{"formula": "pristine Mo(110) against a methylated amorphous SiO2 model of SiOCH bearing 2.8 Si-CH3 and 1.4 OH groups per nm²", "case": "initial uptake of MoCl5 after the inhibitor butanal (100 Pa; a layer with a one-molecule gap in each cell wherever it stays), gas-phase precursor at a pressure of 10 Pa", "xc": "transition-state theory on rev-vdW-DF2//r2SCAN+rVV10 (no better than guessing on published processes)", "remark": "this method missed its lab check on sticking probabilities; first steps on ideal surfaces, not a film's selectivity; one patch of a glass that a learned potential made; the limits are for a further step that takes 1 s or no time; the slab may have a lower form; this approach missed its lab check on selectivity; uptake on Mo(110) is rough", "lower limit of log10 of the uptake-rate ratio Mo(110)/SiOCH at 250 °C": -1.5, "lower limit of log10 of the uptake-rate ratio Mo(110)/SiOCH at 400 °C": -1.1, "lower limit of log10 of the uptake-rate ratio Mo(110)/SiOCH at 550 °C": -2.0, "upper limit of log10 of the uptake rate on Mo(110) over that on SiOCH at 250 °C": 4.2, "upper limit of log10 of the uptake rate on Mo(110) over that on SiOCH at 400 °C": 4.3, "upper limit of log10 of the uptake rate on Mo(110) over that on SiOCH at 550 °C": 4.2}